{"compound": "tetragonal Ga2Ru3Cr", "space_group": "P4/mmm", "method": "r2SCAN", "absolute value of eQV_zz/h at the gallium nucleus [MHz]": 4.49, "highest NQR transition frequency for Ga [MHz]": 2.24}
{"compound": "rhombohedral Al2Ga2Co3", "space_group": "R-3m", "method": "r2SCAN", "absolute value of eQV_zz/h at the aluminum nucleus [MHz]": 5.90, "highest NQR transition frequency for Al [MHz]": 1.77}
{"compound": "CsNaHg2F8", "space_group": "P-1", "method": "r2SCAN", "absolute value of eQV_zz/h at the sodium nucleus [MHz]": 0.954, "highest NQR transition frequency for Na [MHz]": 0.536}
{"compound": "tetragonal Cu2SrF8", "space_group": "I422", "method": "r2SCAN", "absolute value of eQV_zz/h at the copper nucleus [MHz]": 126, "highest NQR transition frequency for Cu [MHz]": 63.2, "EFG Vzz (F) [×10²¹ V/m²]": 20.7, "(Vxx − Vyy)/Vzz at the F site": 0.10}
{"compound": "monoclinic VCrSe4", "space_group": "P2/m", "method": "r2SCAN+rVV10", "absolute value of eQV_zz/h at the vanadium nucleus [MHz]": 4.09, "highest NQR transition frequency for V [MHz]": 0.841}
{"compound": "InGaF4", "space_group": "C2/c", "method": "r2SCAN", "absolute value of eQV_zz/h at the gallium nucleus [MHz]": 26.2, "highest NQR transition frequency for Ga [MHz]": 13.1}
{"compound": "orthorhombic K2SrCuN6O12", "space_group": "Fmmm", "method": "r2SCAN+U", "absolute value of eQV_zz/h at the strontium nucleus [MHz]": 19.2, "highest NQR transition frequency for Sr [MHz]": 3.19, "EFG Vzz (Cu) [×10²¹ V/m²]": -16.2, "(Vxx − Vyy)/Vzz at the Cu site": 0.12, "absolute value of eQV_zz/h at the copper nucleus [MHz]": 86.1, "highest NQR transition frequency for Cu [MHz]": 43.2}
{"compound": "tetragonal Ir2SrGe2", "space_group": "I4/mmm", "method": "r2SCAN", "absolute value of eQV_zz/h at the germanium nucleus [MHz]": 25.9, "highest NQR transition frequency for Ge [MHz]": 4.31}
{"compound": "monoclinic Zn11ZrMg", "space_group": "C2/m", "method": "r2SCAN", "absolute value of eQV_zz/h at the zirconium nucleus [MHz]": 7.19, "highest NQR transition frequency for Zr [MHz]": 1.91}
{"compound": "monoclinic Pd3CaB", "space_group": "P2_1/m", "method": "r2SCAN", "absolute value of eQV_zz/h at the boron nucleus [MHz]": 0.358, "highest NQR transition frequency for B [MHz]": 0.200}
{"compound": "rhombohedral BiLaO3", "space_group": "R3c", "method": "r2SCAN", "absolute value of eQV_zz/h at the bismuth nucleus [MHz]": 492, "highest NQR transition frequency for Bi [MHz]": 82.0, "EFG Vzz (O) [×10²¹ V/m²]": 6.04, "(Vxx − Vyy)/Vzz at the O site": 0.26, "absolute value of eQV_zz/h at the oxygen nucleus [MHz]": 3.74, "highest NQR transition frequency for O [MHz]": 1.11}
{"compound": "monoclinic NaBS4O14", "space_group": "P2_1/c", "method": "r2SCAN", "absolute value of eQV_zz/h at the boron nucleus [MHz]": 0.327, "highest NQR transition frequency for B [MHz]": 0.177}